First-principles data

Cu_i in amorphous WO3, charge +1, Fermi level at mid-gap, mean over cells' lowest sites | HSE06 on r2SCAN geometries (remark: not checked against measurements; a learned potential made the glass; the glass settled further in some cells) | E_sol vs. isolated Cu atom: -5.05 eV
amorphous SiO2 network averaging 1/6 OH group per Si atom (model stoichiometry Si36O75H6), one H2O molecule, at one cell's bottleneck, in a ring of 12 Si and 12 O atoms, centred 2.13 Å from the nearest atom of the undisturbed glass, closest contact H to O 1.93 Å | r2SCAN+rVV10 (remark: the glass is a bond-switching model; a lower path may be missing) | jump length across the barrier: 3.7 angstrom | maximum net displacement of a glass atom in the jump over the barrier: 0.9 angstrom | single-jump E_a from the less stable side (coarser settings): 0.08 eV | saddle-point energy of that single hop relative to its lower-energy endpoint (lower-precision settings): 0.64 eV
Ir (iridium) in Fm-3m, 1/2⟨110⟩ 60° dislocation, Burgers vector 1/2⟨110⟩, line along ⟨110⟩, glide plane (111), dipole array with cores 24 Å apart | DFT-PBEsol (remark: not checked against measurements) | E/L (core + elastic): 2.120 eV/Å | coefficient of ln(R/r_c) in the elastic energy per unit length: 1.089 eV/Å | ΔV/L of the dislocation: 2.8 Å³/Å
AlCl3 adsorbed on α-cristobalite SiO2(101) with 2.4 OSiMe3 and 2.4 OH per nm², coverage 0.61 per nm², intact | RPBE-D3//r2SCAN+rVV10 (remark: not checked against measurements; distant slab atoms move, so it may depend on the cell's size; one of several forms of this termination) | ΔE_ads relative to ½ Al2Cl6(g): -0.62 eV
amorphous In-Ga-Zn oxide (In:Ga:Zn = 2:1:1), In atom (with a share of the trapped electrons; neighbours O at 2.08, 2.11, 2.21 and 2.27 Å; nearest metal In at 3.03 Å; 2.26 Å from the defect) at an O vacancy holding one H (charge -1; as H on metal; the missing O was bonded to 2 In and 1 Ga; nearest metals In at 1.9 Å, Ga at 2.1 Å, In at 2.3 Å, Zn at 2.7 Å and Zn at 3.2 Å) | DFT-r2SCAN (remark: a learned potential made the glass; it may ionize in a larger cell; metals trap two of the electrons, and in HSE06 such forms are almost never as stable as charge +1) | defect-induced increase in the s-electron population of the atom's sphere: 0.10
a-Si3N4 with 4.3 NH2/nm² and 4.3 NH/nm², reaction NH2* + Hacac → acac* + NH3 (Hacac = acetylacetone (enol)), 1.16 nm² cell | r2SCAN+rVV10 (remark: not checked against measurements; its edge-sharing tetrahedra may be unusually reactive; one patch of a glass that a learned potential made; the slab has a lower form) | E(separated products) − E(separated reactants): -0.43 eV
aqueous half-reaction [Fe(H2O)6]³⁺ + e⁻ ⇌ [Fe(H2O)6]²⁺ | ωB97M-V/SMD//B3LYP-D4 with no outer waters and a literature proton hydration energy (remark: this method missed its lab check; the method's mean absolute error on like measurements is 0.49 V) | E⁰ vs. standard hydrogen electrode: 1.97 V
GaN (wurtzite), Zn content 4.17% and Si content 4.17% of cation sites, stress-free, one quasi-random Ga44Zn2Si2N48 cell, lowest unconstrained path found for polarization reversal in 48 formula units | r2SCAN+rVV10 (remark: not checked against measurements) | polarization switching barrier: 120.9 meV per formula unit
InGaZnO4 (IGZO) in P2/m, Hf atom occupying an In lattice site neighboring the O self-interstitial, Ga and Zn ordered in rows, charge +1, C1 but nearly Cs symmetry, local vibrational mode: the only one, mainly a stretch of O-O | DFT-r2SCAN | fraction of the mode's kinetic energy on one O atom 1.45 Å from the defect O atom: 0.53 | mode kinetic energy fraction on the defect O: 0.47
W at the Σ3 (110) twist grain boundary in bcc Mo, one solute atom per 0.84 nm² | DFT-r2SCAN (remark: this method missed its lab check) | solute binding energy at the most stable site relative to a substitutional site in bulk Mo, negative if bound: 0.01 eV
Ti2CdC in P63/mmc, r2SCAN structure | DFT-PBEsol | ρ₀λ product along a (constant mean free path approximation): 10.4 ×10⁻¹⁶ Ω m² | ρ₀λ product along c (constant mean free path approximation): 42.8 ×10⁻¹⁶ Ω m² | resistivity × mean free path (constant MFP, based on direction-averaged conductivity): 13.9 ×10⁻¹⁶ Ω m²
bare bixbyite In2O3(111), reaction Hf(NMe2)4 → Hf(NMe2)3* + NMe2* (dissociative adsorption), 1.78 nm² cell | RPBE//r2SCAN+rVV10 (remark: r2SCAN+rVV10 missed its lab check on barriers; a higher saddle may lie on the way; charge probably enters the slab's conduction band, so it's sensitive to the k-mesh and method; the saddle covers only a later part of the step) | ΔE‡_rev: 0.60 eV
C diffusion in the Σ9 symmetric tilt grain boundary of fcc Rh with (221) boundary plane and [1-10] tilt axis | DFT-PBEsol (remark: the same calculation in r2SCAN missed its lab check) | C_i migration barrier, [1-10] direction: 0.44 eV | C_i migration barrier, [11-4] direction: 2.06 eV
amorphous 1:3:6 indium-gallium-zinc oxide, O atom (bonded to 1 Ga and 2 Zn at 1.83 to 1.98 Å), defect-free, quenched sample 4 | DFT-r2SCAN (remark: such values missed their lab check; a learned potential made the glass) | ¹⁷O quadrupolar coupling constant C_Q: 5.79 MHz | η (EFG): 0.64
amorphous Ga2O3, Ga atom (bonded to 5 O; 2.92 Å from the defect) at interstitial H (charge +1; as a hydroxyl; nearest metals Ga at 2.3 Å, Ga at 2.6 Å, Ga at 2.7 Å, Ga at 2.8 Å and Ga at 2.9 Å) | LAK on r2SCAN geometries (remark: such values missed their lab check; a learned potential made the glass; includes a lasting rearrangement of the glass) | C_Q (e²qQ/h) of ⁷¹Ga: 19.5 MHz
gaseous Ni(C2H4)(CO)3, name: tricarbonyl(ethylene)nickel | ωB97X-D3(BJ) | shortest Ni–C bond length (central atom to ligand): 1.815 angstrom | maximum Ni–C distance (central atom to ligand): 2.142 angstrom | angle between two Ni–C bonds: 110 deg | smallest C-Ni-C2H4 angle: 106 degrees | largest C-Ni-C2H4 angle: 111 degrees
bare Ru(0001), RuO4 adsorbed on a full inhibitor layer of CF3COOH (bound by CF3COOH → C2O2F3* + ½ H2; 6.3 per nm²), 1.57 nm² cell, gas at 10 Pa | transition-state theory on optB88-vdW//r2SCAN+rVV10 (remark: not checked against measurements; it binds more strongly between the inhibitors; with estimated vibrations) | log10(θ) at adsorption-desorption equilibrium for the intact molecule, 250 °C, reactions ignored: -9.1
the asymmetric 61.9° grain boundary (1 -5 5)/(-7 -1 1) (Σ17) in CsCl-type NiAl | RPBE (remark: not checked against measurements) | GBE: 1 J/m2
gas-phase dissociation HCOOMe⁺ → CH3OCO⁺ + H, parent molecule: methyl formate | ωB97M-V//ωB97X-D3(BJ) (remark: not checked against measurements) | dissociation energy at 0 K: 0.88 eV
asymmetric Σ3 (55-7)/(-1-13) tilt boundary about [1-10] in rock-salt-structured TiN | DFT-PBEsol (remark: not checked against measurements) | separation energy: 3.48 J/m2
clean (0001) face of hexagonal-phase La2O3, reaction La* + SiBr4(g) → [1 Si in La's place, with 1 Br adsorbed]* + LaBr3(g) at a top La atom (originally bonded to 6 O), 1.20 nm² cell | HSE06-D3(BJ)//r2SCAN+rVV10 (remark: not checked against measurements) | energy of reaction for the conversion: -1.80 eV
reaction Ti(N(CH3)2)2Cl2* → Ti(N(CH3)2)Cl2* + N(CH3)2* on Si-terminated C54-TiSi2(111) precovered with 17.6 Si per nm², 1.36 nm² cell | harmonic transition-state theory on RPBE//rev-vdW-DF2 (remark: the surface itself rearranges; the layer rearranges into a lower form than its reference; the layer has a lower arrangement that the search missed; the saddle has no imaginary mode on a rigid slab; counts from the reactant's rearranged layer; the search may have missed a lower arrangement of the layer; DFT didn't follow the whole path) | log10 of the reverse rate coefficient in s⁻¹ per surface site at 300 °C, for unit coverages of the reacting species: 3.4
AlN(0001) slab in which three of every four top aluminum atoms carry NH2 and the fourth carries NH3, reaction N-H* + MoF6 → N-MoF5* + HF, 1.00 nm² cell | r2SCAN+rVV10 (remark: not checked against measurements; other bonds change too; the polar slab has an unscreened field) | reaction energy from the separated reactants to the adsorbed products: -1.58 eV | E(separated products) − E(separated reactants): -0.94 eV | reaction energy for desorption of the gaseous product: 0.64 eV
In-Zn-O in the amorphous phase (In:Zn at. ratio 1:2), O atom (bonded to 2 In and 2 Zn; 3.55 Å from the defect) at an O vacancy holding one H (charge +1; as H on metal; the missing O was bonded to 1 In and 2 Zn; nearest metals Zn at 1.9 Å, In at 2.0 Å, Zn at 2.0 Å, In at 3.2 Å and Zn at 3.3 Å) | LAK on r2SCAN geometries (remark: such values missed their lab check; a learned potential made the glass) | ¹⁷O quadrupolar coupling constant C_Q: 4.97 MHz
loss of one H atom from adsorbed CH3C(O)CHC(CH)O to the surface, forming CH3C(O)CHC(C)O* and H*, on Si-terminated CoSi2(111) | harmonic transition-state theory on RPBE//rev-vdW-DF2 (remark: the surface itself rearranges) | log10 k_f(200 °C) in s⁻¹: 5.2 | log10 k_f(300 °C) in s⁻¹: 6.6 | log10 k_f(400 °C) in s⁻¹: 7.6 | log10 of the reverse rate coefficient in s⁻¹ per surface site at 300 °C, for unit coverages of the reacting species: 6.7
LaF3 surface with (0001) orientation, reaction La(CH3CN)* + 3 F* → La vacancy + LaF3(CH3CN)(g) at a top La atom (originally bonded to 9 F), 1.33 nm² cell | HSE06-D3(BJ)//r2SCAN+rVV10 (remark: not checked against measurements) | energy to desorb the etch product: 5.63 eV
H2S on the clean TiO2-terminated tetragonal SrTiO3(001) surface, coverage 0.83 per nm², intact | r2SCAN+rVV10 (remark: not checked against measurements; the real surface's reconstruction is left out) | adsorbate binding energy E_b (more negative = stronger binding): -0.68 eV
4H-silicon carbide, vacant Si site, on the hexagonal site of Si, net spin 2 μB at charge 0 and 3 μB at charge -1, in a metastable form at charge 0 | DFT-HSE06 (remark: may be a broken-symmetry spin state; such barriers missed their lab check, and real ones can be far lower) | classical hole-capture energy barrier from the crossing of the configuration-coordinate curves, initial charge -1: 1.11 eV | E_b (Marcus), hole capture, q = -1: 1.06 eV
Σ5 (310)[001] symmetric tilt grain boundary in bcc V | LDA + Landauer transport (remark: the same calculation in r2SCAN missed its lab check; its magnetic state is unsure; may not be converged) | RA of the spin-up channel alone: 1.02 fΩ m² | specific resistance for spin-down electrons: 1.02 fΩ m²
Ga-Zn-O in the amorphous phase (Ga:Zn at. ratio 1:5), Zn atom (bonded to 4 O; 3.77 Å from the defect) (the higher in coupling of 2 such) at an O vacancy (charge 0; the missing O was bonded to 4 Zn; nearest metals Zn at 1.6 Å, Zn at 1.7 Å, Zn at 1.7 Å, Zn at 1.9 Å and Zn at 3.7 Å) | LAK on r2SCAN geometries (remark: such values missed their lab check; a learned potential made the glass; the sign means little, as η is near 1) | ⁶⁷Zn NQCC (C_Q): 25.1 MHz
gaseous AlO(OH), name: hydroxooxoaluminium | binary-encounter-Bethe (BEB) theory on Hartree-Fock orbitals with an ωB97M-V threshold (remark: not checked against measurements) | maximum total ionisation cross section by electron impact: 6.43 Å² | energy of the electron-impact ionisation cross-section maximum: 80 eV
clean RuAl(110), Cl atom (bonded to Al and 2 Ru of the surface) of reacted AlMe2Cl (split into C2H6Al (on Ru) and Cl (on Al and Ru)), coverage 1.00 per nm² | r2SCAN on r2SCAN+rVV10 geometries (remark: other products may be lower) | ground-state Bader charge of Cl: -0.66 e | final-state Bader charge of Cl, including the core-hole charge: -0.12 e | screening electrons gained by the adsorbate with the core hole (Bader count, which overstates charge transfer): 0.53